Q: What does PBEsol give for Si: silicon with 2 Na and 1 H added, and 1 Si removed, in charge state −1, structure f332b5?
A: The energy from the start is -0.77 eV.